[DFT-PBE] zinc-blende GaSb (F-43m, no. 216), -3.6% (001) biaxial strain, out-of-plane dimension fixed: energy relative to the unstrained cell = 27.34 meV/atom, mean in-plane stress, positive in tension = -4.397 GPa
[DFT-PBEsol] cubic KF (Fm-3m, no. 225), -1% (001) biaxial strain: energy relative to the unstrained cell = 1.358 meV/atom, mean in-plane stress, positive in tension = -0.869 GPa
[GFN1-xTB (tight binding)] 2H-SiC (P63mc), -1.6% biaxial strain in the (11-20) plane: energy relative to the unstrained cell = 8.521 meV/atom, mean in-plane stress, positive in tension = -7.649 GPa
[DFT-PBE] cubic ZnTe (F-43m, no. 216), +1.5% (001) biaxial strain: energy relative to the unstrained cell = 2.309 meV/atom, mean in-plane stress, positive in tension = 0.869 GPa
[ADP (force field)] Cu (Fm-3m), -0.75% biaxial strain in the (001) plane: energy relative to the unstrained cell = 0.501 meV/atom, mean in-plane stress, positive in tension = -0.924 GPa
[GFN1-xTB (tight binding)] zinc-blende GaAs (F-43m, no. 216), +1.5% (111) biaxial strain: energy relative to the unstrained cell = 3.728 meV/atom, mean in-plane stress, positive in tension = 1.641 GPa
[SevenNet-0 (machine-learned potential)] β-brass (CuZn) (Pm-3m), -1% biaxial strain in the (111) plane: energy relative to the unstrained cell = 1.318 meV/atom, mean in-plane stress, positive in tension = -1.649 GPa
[PET-OMAD-S (machine-learned potential)] B2 RuAl (Pm-3m), -3% biaxial strain in the (001) plane, other dimensions held: energy relative to the unstrained cell = 36.43 meV/atom, mean in-plane stress, positive in tension = -15.98 GPa
[PET-OMAD-S+D3(BJ) (machine-learned potential)] antiperovskite Sr3NSb (Pm-3m, no. 221), +1.6% (111) biaxial strain: energy relative to the unstrained cell = 4.999 meV/atom, mean in-plane stress, positive in tension = 1.839 GPa
[PBE+D3(BJ)] brucite (MgH2O2), under uniaxial strain of +1% in the [11-20] direction, other dimensions fixed: energy relative to the unstrained cell = 0.289 meV/atom, uniaxial stress, positive in tension = 1.611 GPa
[MACE-MPA-0 (machine-learned potential)] AlB2N2P (P3m1), -3% biaxial strain in the (0001) plane, other dimensions held: energy relative to the unstrained cell = 26.26 meV/atom, mean in-plane stress, positive in tension = -15.39 GPa
[GFN1-xTB (tight binding)] tetragonal ordered Si0.5Ge0.25Sn0.25 (P-4m2, no. 115), -1.5% (001) biaxial strain: energy relative to the unstrained cell = 3.074 meV/atom, mean in-plane stress, positive in tension = -1.287 GPa